| crystal | space group | method | result |
|---|---|---|---|
| SrPdGe2 | R-3m | DFT (r2SCAN) | shortest Pd–Ge distance 2.57 Å; shortest Sr–Ge distance 3.19 Å |
| CuFe2Rh3S8 | R3m | DFT (r2SCAN) | effective DOS Nv (T = 300 K) 2.5e+20 cm^-3; energy separation to the next valence band of the same spin 0.00 eV; energy separation between the spin-up and spin-down valence-band maxima 0.22 eV |